- underdense amorphous InGaZnO4 of density 5.24 g/cm³, O atom (bonded to 3 In and 1 Ga; to 2 In and 1 Ga without the defect; 3.19 Å from the defect) at an O vacancy holding one H (charge +1; as H on metal; the missing O was bonded to 1 In, 1 Ga and 1 Zn; nearest metals Zn at 1.8 Å, In at 2.0 Å, Ga at 2.8 Å, Zn at 3.0 Å and Zn at 3.3 Å): r2SCAN meta-GGA (remark: such values missed their lab check; a learned potential made the glass; the structure isn't a minimum in HSE06) ¹⁷O quadrupole coupling C_Q (eQV_zz/h) 2.58 MHz, quadrupolar asymmetry parameter η_Q 0.30